Calculated properties

Within r2SCAN+rVV10, TbN (100)/GaAs (100) is found to have an ideal work of separation of 1.21 J/m^2, a shortest nearest-neighbor distance across the interface of 1.95 Å and an interface dipole of -1.68 eV. the AlP/AlAs1−xPx (x = 0.5) heterojunction on a (110) AlAs0.5P0.5 substrate was studied in HSE06+SOC, where its E_c(AlAs0.5P0.5) - E_c(AlP) equals 0.134 eV, its E_v(AlP) - E_v(AlAs0.5P0.5) equals -0.213 eV, its calculated band gap of AlP equals 2.14 eV and its calculated band gap of AlAs0.5P0.5 equals 2.06 eV.